First-principles data

r²SCAN predicts that ScZrTi in P-3m1 has a volume-normalized absorption cross section of a small nanosphere in water (400–700 nm) of 14 μm²/μm³ and a volume-normalized absorption cross section of a small nanosphere in water (700–1350 nm) of 4.1 μm²/μm³.
r2SCAN+rVV10 gives Ba3In4Bi2 in C2/m a volume-normalized absorption cross section of a small nanosphere in water (400–700 nm) of 14 μm²/μm³ and a volume-normalized absorption cross section of a small nanosphere in water (700–1350 nm) of 4.5 μm²/μm³.
r²SCAN gives Y4N3 in Pm-3m a volume-normalized absorption cross section of a small nanosphere in water (400–700 nm) of 20 μm²/μm³ and a volume-normalized absorption cross section of a small nanosphere in water (700–1350 nm) of 14 μm²/μm³.
r²SCAN predicts that YIrAl4 in Cmcm has a volume-normalized absorption cross section of a small nanosphere in water (400–700 nm) of 14 μm²/μm³ and a volume-normalized absorption cross section of a small nanosphere in water (700–1350 nm) of 4.6 μm²/μm³.
r²SCAN predicts that Tb6Ni2Ga in Immm has a volume-normalized absorption cross section of a small nanosphere in water (400–700 nm) of 17 μm²/μm³ and a volume-normalized absorption cross section of a small nanosphere in water (700–1350 nm) of 5.0 μm²/μm³.
r²SCAN gives Ba3Ir4In4 in I-43m a volume-normalized absorption cross section of a small nanosphere in water (400–700 nm) of 19 μm²/μm³ and a volume-normalized absorption cross section of a small nanosphere in water (700–1350 nm) of 7.7 μm²/μm³.
r²SCAN predicts that LaRh3 in P63/mmc has a volume-normalized absorption cross section of a small nanosphere in water (400–700 nm) of 13 μm²/μm³ and a volume-normalized absorption cross section of a small nanosphere in water (700–1350 nm) of 3.4 μm²/μm³.
r2SCAN+U predicts that Sr2NiAsO6 in Fm-3m has a volume-normalized absorption cross section of a small nanosphere in water (400–700 nm) of 1.7 μm²/μm³ and a volume-normalized absorption cross section of a small nanosphere in water (700–1350 nm) of 17 μm²/μm³.
r²SCAN predicts that Ru6CuP4 in P-6m2 has a volume-normalized absorption cross section of a small nanosphere in water (400–700 nm) of 13 μm²/μm³ and a volume-normalized absorption cross section of a small nanosphere in water (700–1350 nm) of 4.6 μm²/μm³.
r²SCAN gives SrMn2C2 in I4/mmm a volume-normalized absorption cross section of a small nanosphere in water (400–700 nm) of 18 μm²/μm³ and a volume-normalized absorption cross section of a small nanosphere in water (700–1350 nm) of 9.2 μm²/μm³.
r²SCAN predicts that AgZn7Al12 in R-3 has a volume-normalized absorption cross section of a small nanosphere in water (400–700 nm) of 3.1 μm²/μm³ and a volume-normalized absorption cross section of a small nanosphere in water (700–1350 nm) of 0.75 μm²/μm³.
r²SCAN predicts that Nb2PdPt3 in Pmm2 has a volume-normalized absorption cross section of a small nanosphere in water (400–700 nm) of 9.7 μm²/μm³ and a volume-normalized absorption cross section of a small nanosphere in water (700–1350 nm) of 4.2 μm²/μm³.